First-principles data

Within PBEsol on r2SCAN+rVV10 geometries, a slab model of the orthorhombic Pca21 ZrO2 (001) surface (free-standing, 6 cation layers) (polar axis [001], substitutions of 2 Cl for one O, 1 per side per 27 Å², surfaces named by the polarization before relaxation) (remark: not checked against measurements; the film left that phase as it relaxed, and what it became depends on the search; rough, as the bare film leaves this phase) is found to have a reaction energy ΔE_r of the pristine film with HCl, releasing H2O, per O replaced by 2 Cl (negative if favourable) of -1.135 eV.

a free-standing (001) film of 6 cation layers cut from polar orthorhombic (Pca21) HfO2 (polar axis c, with 4 H2O taken up on each face and 1 × (H⁺ taken off on the positive face and H⁺ added on the negative face) per 26 Å² cell) was studied in HSE06 on r2SCAN+rVV10 geometries (remark: not checked against measurements; rough, as the bare film leaves this phase), where its ΔE per cell for H2O uptake by the bare film (ΔE < 0 is favorable) equals -6.901 eV.

a free-standing (001) film of 12 cation layers cut from polar orthorhombic (Pca21) Hf0.5Zr0.5O2 (polar axis c, Hf and Zr in alternate planes, with 2 H2O taken up on each face and 1 × (H⁺ taken off on the positive face and H⁺ added on the negative face) per 26 Å² cell) was studied in LDA on r2SCAN+rVV10 geometries (remark: not checked against measurements; rough, as the bare film leaves this phase), where its ΔE per cell for H2O uptake by the bare film (ΔE < 0 is favorable) equals -8.852 eV.

Within r2SCAN on r2SCAN+rVV10 geometries, a free-standing (0001) film of 3 cation layers cut from wurtzite (P63mc) ZnO (2×2 cell, with 2 × (OH⁻ added on the positive face and H⁺ added on the negative face) per 36 Å² cell) (remark: not checked against measurements; rough, as the bare film leaves this phase) is found to have a reaction energy relative to the bare film per pair of charges added to the surfaces, with uptake of H2O (negative if favorable) of -1.220 eV.